First-principles data

hexagonal LaPtP in No. 194
functional: DFT-HSE06
computed bandgap: 0.00 eV

cubic ordered VCoSi$_{0.75}$Ge$_{0.25}$ in No. 215
functional: DFT-HSE06
volume: 12.9 Å3/atom